First-principles data

KMo₂AgC₂ (space group P6̄m2, No. 187), neutral Mo vacancy defect, 24-atom supercell, elemental reference states | DFT (PBE) | defect formation energy: 2.19 eV
K₅Ca₂P₃ (space group I4/mmm, No. 139) | DFT (r2SCAN) | volume: 31.2 Å³ per atom
(001) rock salt YBi surface (space group Fm3̄m, No. 225), 12.7 Å thin film | DFT (PBEsol) (remark: doubtful: it includes the strain energy of another functional's geometry) | surface energy: 0.59 J/m²
(112̄0) K₄ZnP₂ surface (space group R3̄m, No. 166), 14.1 Å thin film | LAK (remark: doubtful: it includes the strain energy of another functional's geometry) | surface energy: 0.36 J/m²
WMoTe4 (space group C2/m), sheet, 2 layers | HSE06@PBE | electron affinity: 3.38 eV
Al₂InGa₃Sb₆ (space group P31m, No. 157), Ga-site Si, site fraction 1/9 | r²SCAN+rVV10 (remark: doubtful) | substitution energy: 1.36 eV
InSb-I, In-site Si, site fraction 1/16 | DFT (r2SCAN) (remark: doubtful) | substitution energy: 1.38 eV
TiAs (space group P63/mmc), P substituting for As (site 2 of 2), 1 in 16 | DFT (PBE) | substitution energy: -0.33 eV